DFT results

Ru(0001) with one hcp-bound O atom per four top-layer Ru atoms (2×2 periodicity), surface Ru atom (bonded to 9 Ru, and to C and Al of the adsorbate; 1.1 Å below the adsorbate-free surface's top heavy atom) beside intact adsorbed AlMe3, adsorbed at an areal density of 0.99/nm² by r2SCAN+rVV10 (remark: partly dissociated, with a bond stretched by over 18%; at best metastable, as a reacted form is lower) => minimum Ru–Ru bond length 2.65 Å, largest bond length d(Ru–Ru) 2.75 Å, Ru–C bond length to the adsorbate 2.29 Å, Ru–Al bond length to the adsorbate 2.61 Å